First-principles data

Crystal & Space group & System & Method & Remark & Result \\
\hline
Cu2CdGeTe3Se & Cm, #8 & - & r2SCAN + spin-orbit coupling & The undoped crystal's own electrons and holes change the coefficient by 10 μV/K or more up to 10¹⁹ per cm³ at 300 K, up to 10²⁰ at 600 K and up to 10²⁰ at 900 K, and the second set's often at heavier doping and lower temperature too. Those values, of which some even have their sign reversed, hang on the gap, and on giving electrons and holes the same relaxation time. r2SCAN usually makes a gap too narrow. HSE06 gives these bands a gap of 0.52 eV & intrinsic conductivity per unit relaxation time (σ/τ) at T = 300 K 0.46 ×10¹⁸ per Ω m s; intrinsic conductivity per unit relaxation time (σ/τ) at T = 600 K 1.7 ×10¹⁸ per Ω m s; intrinsic conductivity per unit relaxation time (σ/τ) at T = 900 K 3.7 ×10¹⁸ per Ω m s \\
Cu2ZnSiSe4 & I-42m & - & r²SCAN & - & powder SHG coefficient 26.0 pm/V; max. d_SHG (all polarizations parallel) 35.5 pm/V; Miller's rule coefficient Δ 0.064 pm/V \\
MgCrV(PO4)2F2 & P-1, #2 & for T = 600 K & r2SCAN+U & - & frequency at which the normalised accumulated lattice thermal conductivity reaches 50% 107 cm^-1; frequency at which the normalised accumulated lattice thermal conductivity reaches 90% 350 cm^-1 \\
NbIrGe & Pnma, #62 & - & r2SCAN + spin-orbit coupling & The undoped crystal's own electrons and holes change the coefficient by 10 μV/K or more up to 10²¹ per cm³ at 300 K, up to 10²¹ at 600 K and up to 10²¹ at 900 K, and the second set's often at heavier doping and lower temperature too. Those values, of which some even have their sign reversed, hang on the overlap, and on giving electrons and holes the same relaxation time & ratio of a-axis electrical conductivity to relaxation time at 300 K without doping 66 ×10¹⁸ per Ω m s; ratio of a-axis electrical conductivity to relaxation time at 600 K without doping 66 ×10¹⁸ per Ω m s; ratio of a-axis electrical conductivity to relaxation time at 900 K without doping 66 ×10¹⁸ per Ω m s; σbb/τ at zero doping and T = 300 K 66 ×10¹⁸ per Ω m s; σbb/τ at zero doping and T = 600 K 68 ×10¹⁸ per Ω m s; σbb/τ at zero doping and T = 900 K 72 ×10¹⁸ per Ω m s \\
K3VO4 & I-42m, #121 & - & r²SCAN & signs depend on the cell's orientation & piezoelectric matrix element d14 (strain-charge form) -35.8 pC/N; piezoelectric matrix element d36 (strain-charge form) -60.8 pC/N \\
Th3Sb4 & I-43d, #220 & - & HSE06 + spin-orbit coupling & - & intrinsic charge-carrier density (ni, 300 K) 3.7e+18 cm^-3; intrinsic charge-carrier density (ni, 600 K) 2.1e+19 cm^-3; intrinsic charge-carrier density (ni, 900 K) 5.5e+19 cm^-3 \\
SrLaAlO4 & I4mm, #107 & - & r²SCAN & - & maximum longitudinal piezoelectric stress coefficient 1.51 C m⁻²; maximum d33 over all directions 8.8 pC/N; maximum shear piezoelectric coefficient d 10.1 pC/N; hydrostatic charge coefficient dh (absolute value) 2.3 pC/N; maximum longitudinal piezoelectric voltage coefficient g33* 50.3 mV m/N; max. coupling kt² 5.2 % \\
parafransoletite (Ca3Be2(HPO4)2(PO4)2·4H2O) & - & - & r²SCAN & - & highest LO frequency of the IR-active modes 3514 cm^-1 \\